Computed values

dissociation of adsorbed HCOOH into adsorbed HCOO and H on N(CH3)2-precovered Mo(110) (4.5 N(CH3)2 per nm²), 1.12 nm² cell by rev-vdW-DF2 (remark: this method missed its lab check on clean surfaces' barriers; the barrier may be too high, as the path starts above the reactants' lowest state; the layer rearranges into a higher form than its reference, and a lower one may exist; any barrier to entering the layer is left out) → ETS − E(gas-phase reactant) -0.54 eV
reaction Ru(acac)2(CO)2* → Ru(acac)2(CO)* + CO* on Ru(10-15) precovered with 1.2 acac per nm², 1.69 nm² cell, acac: acetylacetonate by r2SCAN+rVV10//rev-vdW-DF2 (remark: the same calculation in rev-vdW-DF2 missed its lab check on clean surfaces' barriers; any barrier to entering the layer is left out) → ETS − E(gas-phase reactant) -3.21 eV
reaction Rh(MeCp)(chd)* → Rh(MeCp)* + chd* on Rh(211) precovered with 11.2 H per nm², 1.78 nm² cell, chd: 1,3-cyclohexadiene by RPBE//rev-vdW-DF2 (remark: DFT didn't follow the whole path; an earlier saddle may be higher) → ETS − E(gas-phase reactant) 1.86 eV
SiH3Cl(ads) → SiH3(ads) + Cl(ads) on Si-terminated TaSi2(10-12) at an Cl precoverage of 9.2 nm⁻², 1.53 nm² cell by optB88-vdW//rev-vdW-DF2 (remark: the same calculation in rev-vdW-DF2 missed its lab check on clean surfaces' barriers; the layer has a lower arrangement that the search missed; the barrier may be too high, as the path starts above the reactants' lowest state; the surface itself rearranges; counts from the reactant's rearranged layer; the top may be too high, as its layer is in a higher form than the reactant's; may include a further rebuilding of the surface; the layer is metastable) → ETS − E(gas-phase reactant) 2.60 eV
the reaction Ir(Me-amd)(CO)2* → Ir(CO)2* + Me-amd* on Ir(111) precovered with 11.2 Al per nm², 1.61 nm² cell, Me-amd: N,N'-dimethylacetamidinate by r2SCAN+rVV10//rev-vdW-DF2 (remark: the same calculation in rev-vdW-DF2 missed its lab check on clean surfaces' barriers; the surface itself rearranges; the search may have missed a lower arrangement of the layer) → ETS − E(gas-phase reactant) -4.51 eV
Ru(CO)4(ads) → Ru(CO)3(ads) + CO(ads) on RuAl(100) (Al termination, H precoverage 13.0 nm⁻²), 1.07 nm² cell by RPBE//rev-vdW-DF2 (remark: the saddle has no imaginary mode on a rigid slab; the layer rearranges into a higher form than its reference, and a lower one may exist) → ETS − E(gas-phase reactant) -1.31 eV, difference in gas-referenced transition-state energy between the covered and clean surfaces (covered − clean) 0.63 eV